Calculated properties

Task: estimate the HSE06 (partly with r²SCAN force constants) + T-matrix and Boltzmann transport result for Al on Ga's site in zinc-blende GaSb [F-43m] (neutral, 1e20 defects/cm³) (remark: the same calculation in r2SCAN missed its lab check).
Answer: relative decrease in lattice thermal conductivity κL at 300 K 10 % and 300 K thermal resistivity rise due to defects 2.8 m K/kW

Q: What does ωB97M-V//ωB97X-D3(BJ) give for the gas-phase dissociative ionization e⁻ + TaCl4(SMe) → TaCl3(SMe) + Cl⁺ + 2 e⁻ (remark: not checked against measurements)?
A: The thermochemical threshold at 0 K is 16.53 eV.

Q: What does RPBE//rev-vdW-DF2 give for the Mo(NH3)Br2(ad) → Mo(HBr)(NH2)Br(ad) step on the Mo/N termination of β-Mo2N(001)?
A: The barrier height from the adsorbed reactant to the transition state is 1.84 eV.

Task: estimate the r²SCAN+rVV10 result for the reaction O-H* + Ru(EtCp)2 → O-Ru(EtCp)* + EtCpH (Ru(EtCp)2 = bis(ethylcyclopentadienyl)ruthenium) at a full inhibitor layer of (dimethylamino)trimethylsilane (bound by SiMe3(NMe2) + H* → SiC3H9* + C2H7N; 0.7 per nm²) on SiOCH, modeled as methylated amorphous SiO2 with 2.8 Si-CH3 and 1.4 OH per nm² (lateral cell area: 1.45 nm²) (remark: not checked against measurements; one patch of a glass that a learned potential made; the slab may have a lower form).
Answer: ETS relative to the separated reactants 1.79 eV, activation barrier relative to the adsorbed state 2.51 eV, ΔETS, inhibited minus uninhibited surface, each at its best site 0.60 eV, E(adsorbed products) − E(separated reactants) 1.03 eV and ΔE_rxn (separated reactants → separated products) 2.46 eV

Task: estimate the r²SCAN on r²SCAN+rVV10 geometries result for a surface Ti atom (bonded to 8 Si, and to F of the adsorbate; 0.1 Å above the adsorbate-free surface's top heavy atom) beside reacted WF6 (split into F4W (on Si and Ti), F (on Si and Ti) and F (on Ti)) on pristine (001) facet of C54-type TiSi2 (surface coverage 0.64 nm⁻²) (remark: the thin slab distorts; the surface is metastable, as it has a lower form; other products may be lower).
Answer: net Bader charge of the titanium atom in the ground state 1.39 e and atoms-in-molecules (AIM) charge on Ti with the core vacancy present and its charge counted 0.99 e

Q: What does scalar-relativistic PBE0 give for an isolated pair of neutral Ag and Hf atoms (lowest electronic state found, head-on collision, by centre-of-mass energy) (remark: not checked against measurements; lacks spin-orbit coupling, which matters here)?
A: The closest-approach distance at 1 eV is 2.085 Å, the closest-approach distance at 3 eV is 1.940 Å, the closest-approach distance at 10 eV is 1.703 Å, the closest-approach distance at 30 eV is 1.458 Å and the closest-approach distance at 100 eV is 1.187 Å.

Q: What does r²SCAN+rVV10 give for polar orthorhombic (Pca21) ZrO2 with Zn on 6.25% of the cation sites and compensating vacancies on 3.12% of the O sites (stress-free, one quasi-random Zr30Zn2O62 cell)?
A: The volume per cation is 33.85 Å3 and the mean polar shift of the anions from ideal fluorite positions is 0.239 Å.

Q: What does LAK give for Ca3Al2Si2 [#71] (relaxed using the r2SCAN functional, a the shortest axis and c the longest)?
A: The areal ballistic conductance for transport normal to the (111) plane is 0.251 ×10¹⁵ S/m².

Q: What does rev-vdW-DF2 give for one Ir atom on defect-free freestanding single-layer 1H-TaS2 (remark: not checked against measurements; a trap on the path costs more to leave)?
A: The energy barrier for passing through the monolayer from the landing site is 2.20 eV.

Q: What does rev-vdW-DF2 give for S_P in free-standing monolayer phosphorene (remark: not checked against measurements)?
A: The formation energy when neutral (from α-S and black P) is 0.70 eV and the formation energy when neutral (with P from the monolayer itself and the rest from the elements) is 0.81 eV.

Task: estimate the r²SCAN+rVV10 result for one antimony atom on an unsupported InSe monolayer with one selenium vacancy on the upper side (adsorption geometry, approach from the underside).
Answer: electrons lost by Sb according to Bader charge analysis 0.27 e, m_Hirshfeld(Sb) 0.77 Bohr magnetons, net magnetic moment (spin) 1 Bohr magnetons, d_min(Sb–Se) 2.56 Å and d_min(Sb–In) 2.79 Å

Task: estimate the PBEsol result for the (3 2 -1) facet of tungsten silicide (C11b structure, unreconstructed, vicinal to (110), second lowest-energy edge termination in PBEsol at midway chemical potentials, whose least coordinated atom is Si with 5 neighbours, with 1 more Si atom per period than the crystal and its terraces would have) (remark: not checked against measurements).
Answer: specific surface energy (chemical potentials midway between the pure elements' limits) 2.7 J/m²

Task: estimate the RPBE//rev-vdW-DF2 result for the reaction Mo((CH3)3CN)2(N(CH3)2)2(g) + 2 SiH2I2(g) → MoSi2(s) + (CH3)3CNH2(g) + CH3C(CH2)CH3(g) + 2 CH3NCH2(g) + 1/2 H2(g) + 1/2 N2(g) + 4 HI(g) (remark: this method missed its lab check, putting depositions too far uphill).
Answer: ΔE_rxn (electronic) 2.51 eV, reaction Gibbs energy at 200 °C with all gaseous species at partial pressures of 1 bar -1.94 eV, reaction Gibbs energy at 300 °C with all gaseous species at partial pressures of 1 bar -2.76 eV and reaction Gibbs energy at 400 °C with all gaseous species at partial pressures of 1 bar -3.58 eV

Q: What does ωB97M-V//ωB97X-D3(BJ) give for the gas-phase dissociation MoCpCl(CO)3 → MoCpCl(CO)2 + CO (remark: not checked against measurements; a ground state's spin is unsure)?
A: The dissociation energy at 0 K is 1.16 eV.

Task: estimate the rev-vdW-DF2 on r²SCAN+rVV10 geometries result for one Al atom on free-standing pristine monolayer 1H-WSe2, at 6% biaxial tension (remark: not checked against measurements; a trap on the path costs more to leave).
Answer: energy barrier for passing through the monolayer from the landing site 1.36 eV

Task: estimate the r2SCAN result for Ta on Al's site in a stack of amorphous Al2O3 between TaN(001) electrodes with 4.8 more O per nm² (2.4 Å from the electrode's outer plane at interface 1, at a site bonded to 4 O, 8.0×10¹³ per cm²) (remark: one site in one model; includes a wider rearrangement of the stack; only its sign was checked against measurements).
Answer: change in electron barrier height, ΔΦB,n (positive = higher EWF) 0.05 eV